{"formula": "surface reaction HCHO_ads → HCO_ads + H_ads on single-crystal Cu(111)", "xc": "RPBE//rev-vdW-DF2", "transition-state energy relative to the gas-phase reactant [eV]": 1.14}
{"formula": "reaction Ru(cymene)(chd)* → Ru(cyclo[C(C(CH3)2)CHCHC(CH3)CHCH])(chd)* + H* on Ru(0001) precovered with 5.7 NH per nm²", "case": "1.59 nm² cell, chd: 1,3-cyclohexadiene, cymene: p-cymene", "xc": "optB88-vdW//rev-vdW-DF2", "remark": "the same calculation in rev-vdW-DF2 missed its lab check on clean surfaces' barriers; the barrier may be too high, as the path starts above the reactants' lowest state; any barrier to entering the layer is left out", "transition-state energy relative to the gas-phase reactant [eV]": -0.23}
{"formula": "reaction Mo((CH3)3CN)2(N(CH3)2)2* → Mo((CH3)3CN)(N(CH3)2)2* + (CH3)3CN* on Mo(110) precovered with 1.7 N(CH3)2 per nm²", "case": "supercell area of 1.75 nm²", "xc": "RPBE//rev-vdW-DF2", "transition-state energy relative to the gas-phase reactant [eV]": 0.97, "transition-state energy relative to that on the clean surface, both referenced to the gas phase [eV]": 1.19}
{"formula": "bond scission in SiH3Cl* giving SiH2Cl* + H* on Si-terminated tetragonal MoSi2(112) after adsorption of an additional 16.9 Si atoms nm⁻²", "case": "supercell area of 1.24 nm²", "xc": "optB88-vdW//rev-vdW-DF2", "remark": "the same calculation in rev-vdW-DF2 missed its lab check on clean surfaces' barriers; the layer has a lower arrangement that the search missed; the surface itself rearranges; counts from the reactant's rearranged layer", "transition-state energy relative to the gas-phase reactant [eV]": -0.09, "transition-state energy relative to that on the clean surface, both referenced to the gas phase [eV]": -0.10}
{"formula": "surface reaction SiH2Cl2_ads → SiH2Cl_ads + Cl_ads on single-crystal Rh(111)", "xc": "optB88-vdW//rev-vdW-DF2", "remark": "the same calculation in rev-vdW-DF2 missed its lab check; it probably has a faster way to split; only an estimate, as no saddle converged; a reactant or product has no intact minimum", "transition-state energy relative to the gas-phase reactant [eV]": -0.50}
{"formula": "surface reaction SiHF3_ads → SiHF2_ads + F_ads on single-crystal Ir(111)", "xc": "RPBE//rev-vdW-DF2", "remark": "it probably has a faster way to split", "transition-state energy relative to the gas-phase reactant [eV]": 1.52}
{"formula": "reaction C6H6* → cyclo[CCHCHCHCHCH]* + H* on Si-terminated C54-TiSi2(111) precovered with 18.4 Si per nm²", "case": "supercell area of 1.36 nm²", "xc": "RPBE//rev-vdW-DF2", "remark": "the surface itself rearranges; the layer rearranges into a lower form than its reference; the layer is metastable; only an estimate, as no saddle converged", "transition-state energy relative to the gas-phase reactant [eV]": 0.71}
{"formula": "the reaction cyclo[CH2CH2CH2CHCH]* → cyclo[CH2CH2CHCHCH]* + H* on Ni(111)", "xc": "RPBE//rev-vdW-DF2", "transition-state energy relative to the gas-phase reactant [eV]": 0.73}
{"formula": "reaction Cu(acac)2* → Cu(acac)* + acac* on Al-terminated θ-CuAl2(001) precovered with 15.9 Al per nm²", "case": "1.83 nm² cell, acac: acetylacetonate", "xc": "rev-vdW-DF2", "remark": "this method missed its lab check on clean surfaces' barriers; the saddle is mainly another motion than the bond's breaking", "transition-state energy relative to the gas-phase reactant [eV]": -4.29}
{"formula": "the reaction cyclo[CH(SiI3)CHCHCHCH]* → (Cp)* + SiI3* on Si-terminated CoSi2(111)", "xc": "RPBE//rev-vdW-DF2", "transition-state energy relative to the gas-phase reactant [eV]": 1.63}
{"formula": "HCN* dissociation to CN* and H* on the Al/Ni-terminated NiAl(110) surface at a preadsorbed Al(CH3) coverage of 7.5 nm⁻²", "case": "supercell area of 0.94 nm²", "xc": "optB88-vdW//rev-vdW-DF2", "remark": "the same calculation in rev-vdW-DF2 missed its lab check on clean surfaces' barriers; the barrier may be too high, as the path starts above the reactants' lowest state; the saddle has no imaginary mode on a rigid slab; the layer rearranges into a higher form than its reference, and a lower one may exist", "transition-state energy relative to the gas-phase reactant [eV]": 1.64, "transition-state energy relative to that on the clean surface, both referenced to the gas phase [eV]": 1.76}
{"formula": "the reaction SiHF3* → SiF3* + H* on Ru/Si-terminated CsCl-type RuSi(110)", "xc": "r2SCAN+rVV10//rev-vdW-DF2", "remark": "the same calculation in rev-vdW-DF2 missed its lab check; the path may rise further; it probably has a faster way to split; only an estimate, as no saddle converged", "transition-state energy relative to the gas-phase reactant [eV]": -0.21}